First-principles data

## wurtzite BAs [P63mc], gap: HSE06, wavelength: 589, thickness: 500
r2SCAN results
calculated Kane parameter E_p for the transition across the lowest direct bandgap: 0.00 eV

## monoclinic MgIn2O2Cl4 [C2/m], gap: HSE06, wavelength: 589, thickness: 500
r2SCAN results
calculated Kane parameter E_p for the transition across the lowest direct bandgap: 0.42 eV

## calcite-type AlBO3 [R-3c], gap: HSE06, wavelength: 193, thickness: 500
r2SCAN results
calculated Kane parameter E_p for the transition across the lowest direct bandgap: 0.20 eV

## BeSiAs2 [Pmc21], gap: HSE06, wavelength: 589, thickness: 500
r2SCAN results
calculated Kane parameter E_p for the transition across the lowest direct bandgap: 1.60 eV

## cubic SrY2O4 [Fd-3m], gap: G0W0, wavelength: 589, thickness: 500
r2SCAN results
calculated Kane parameter E_p for the transition across the lowest direct bandgap: 3.92 eV